Simulation summary

## tantalum(V) oxide (Ta2O5) (space group Cmmm, No. 65), (110) face, 11.1 Å thick film
GGA-PBEsol results
mean nearest-neighbor separation: 1.905 angstrom
distance between the top and bottom atomic planes of the slab: 9.566 angstrom
minimum nearest-neighbour distance: 1.837 angstrom

## Ga3AlP2As2 (space group R3m, No. 160), (11-20) face, 5.9 Å thick film
GGA-PBEsol results
mean nearest-neighbor separation: 2.378 angstrom
distance between the top and bottom atomic planes of the slab: 4.523 angstrom
minimum nearest-neighbour distance: 2.322 angstrom

## SrCaGe (space group Pnma, No. 62), (001) face, 9.2 Å thick film
GGA-PBE results
mean nearest-neighbor separation: 3.063 angstrom
distance between the top and bottom atomic planes of the slab: 7.737 angstrom
minimum nearest-neighbour distance: 2.990 angstrom

## C49 titanium disilicide, (001) face, 7.2 Å thick film
GGA-PBE results
mean nearest-neighbor separation: 2.466 angstrom
distance between the top and bottom atomic planes of the slab: 5.576 angstrom
minimum nearest-neighbour distance: 2.375 angstrom